ωB97X-D3(BJ) gives gaseous Mg(allyl) (name: (allyl)magnesium) a shortest Mg-C distance (center to ligand) of 2.271 Å and a longest Mg-C distance (center to ligand) of 2.285 Å. PBE0-D3(BJ) predicts that gaseous MgCp(tBu) has a shortest Mg-C distance (centre to ligand) of 2.115 Å, a longest Mg-C distance (centre to ligand) of 2.323 Å, an intrinsic atomic orbital charge on the central Mg of 1.53 e and a Bader charge on the central Mg of 1.60 e. PBE0-D3(BJ) predicts that gaseous MgCp(SMe) has a shortest Mg-C distance (centre to ligand) of 2.303 Å, a longest Mg-C distance (centre to ligand) of 2.307 Å, a Mg-S distance (centre to ligand) of 2.292 Å, an intrinsic atomic orbital charge on the central Mg of 1.60 e and a Bader charge on the central Mg of 1.65 e. PBE0-D3(BJ) gives gaseous MgCp2(thf) (thf: tetrahydrofuran) a shortest Mg-C distance (centre to ligand) of 2.388 Å, a longest Mg-C distance (centre to ligand) of 2.447 Å, a Mg-O distance (centre to ligand) of 2.144 Å, an intrinsic atomic orbital charge on the central Mg of 1.76 e and a Bader charge on the central Mg of 1.74 e. PBE0-D3(BJ) predicts that gaseous Mg(EtCp)2 has a shortest Mg-C distance (centre to ligand) of 2.315 Å, a longest Mg-C distance (centre to ligand) of 2.344 Å, an intrinsic atomic orbital charge on the central Mg of 1.78 e and a Bader charge on the central Mg of 1.71 e.